RbLi2NbS4 [I-42m]
functional: r²SCAN+rVV10
electron DOS effective mass: 1.8 m_e
300 K effective density of conduction-band states NC: 6.1e+19 cm⁻³
energy offset of the second conduction band from the first: 0.16 eV
hole effective mass mp*: 2.0 m_e
DOS effective mass m*_DOS (holes): 4.2 m_e
300 K effective density of valence-band states NV: 2.2e+20 cm⁻³

LaNi9Si4 [I4/mcm]
functional: r2SCAN
electron occupation of the 3p subshell per silicon atom: 3.1
occupied Si 3p band center relative to the Fermi level: -4.55 eV

orthorhombic Cs2Co2PdSe4 [Fmmm]
functional: r²SCAN+rVV10
magnetic moment: 0.00 μB/atom

MnFe2 [I4/mmm]
functional: r2SCAN
bare conduction-electron plasma energy Ep: 2.60 eV
smallest principal Drude plasma energy ħω_p: 1.36 eV
energy of the lowest plasmon mode: 15.33 eV
plasmonic FOM (−Re ε/Im ε) at 633 nm: 0.20
solar absorptance αs (opaque): 35 %
visible light transmission (VLT) through a 10 nm film: 16 %

Ni3Sn2Se2 [R-3m]
functional: r2SCAN
volume-normalised absorption cross-section of a small spherical particle in water over 400–700 nm: 14 μm²/μm³
volume-normalised absorption cross-section of a small spherical particle in water over 700–1350 nm: 5.4 μm²/μm³

monoclinic Ba2SbO2SI [P2_1/m]
functional: r²SCAN+rVV10
principal EFG component Vzz at the I site: -4.15 ×10²¹ V/m²
EFG asymmetry parameter η at the I site: 0.87
absolute value of eQV_zz/h at the iodine nucleus: 69.0 MHz
highest nuclear quadrupole resonance frequency of iodine: 18.6 MHz

monoclinic K3Sr(CO3)(PO4) [P2_1/m]
functional: r2SCAN
volume per atom: 16.1 A^3/atom

triclinic Tb6IrI10 [P-1]
functional: r²SCAN+rVV10
remark: 4f levels left out; 4f moments left out
pressure derivative of the band gap: -48.3 meV/GPa
calculated hydrostatic deformation potential of the gap (dE_g/dlnV): 1.03 eV
calculated logarithmic volume derivative of the minimum direct bandgap: 0.72 eV
slope of ln(magnetic moment) vs. ln(volume): 0.30
bulk modulus under hydrostatic loading: 21.4 GPa